| formula | case | method | remark | result |
|---|---|---|---|---|
| a-GaZnO (Ga:Zn = 5:1) | O atom (bonded to 3 Ga and 1 Zn; 3.63 Å from the defect) at an O vacancy (charge 0; the missing O was bonded to 3 Ga; nearest metals Ga at 1.5 Å, Ga at 1.6 Å, Ga at 2.2 Å, Ga at 3.1 Å and Zn at 3.5 Å) | LAK on r²SCAN geometries | such values missed their lab check; a learned potential made the glass | oxygen-17 quadrupolar coupling C_Q -1.53 MHz |
| a-InZnO (In:Zn = 5:1) | O atom (bonded to 2 In and 2 Zn; to 1 In and 2 Zn without the defect; 3.92 Å from the defect) at an O vacancy (charge +2; the missing O was bonded to 4 In; nearest metals In at 1.8 Å, In at 2.4 Å, In at 2.9 Å, In at 3.0 Å and Zn at 3.2 Å) | LAK on r²SCAN geometries | such values missed their lab check; a learned potential made the glass | oxygen-17 quadrupolar coupling C_Q -1.94 MHz |
| amorphous multicomponent oxide with In, Ga and Zn cations in a mole ratio of 2:1:3 | O atom (bonded to 3 In and 1 Zn at 2.07 to 2.36 Å), melt-quench model no. 3, without defects | r²SCAN | such values missed their lab check; a learned potential made the glass | oxygen-17 quadrupolar coupling C_Q 2.65 MHz; quadrupole asymmetry parameter η 0.56 |
| amorphous In-Ga oxide (In:Ga = 1:2) | O atom (bonded to 1 In and 2 Ga; 3.32 Å from the defect) at an O vacancy (charge 0; the missing O was bonded to 1 In and 2 Ga; nearest metals Ga at 1.6 Å, In at 1.7 Å, Ga at 1.9 Å, Ga at 3.0 Å and Ga at 3.4 Å) | LAK on r²SCAN geometries | such values missed their lab check; a learned potential made the glass | oxygen-17 quadrupolar coupling C_Q 4.99 MHz |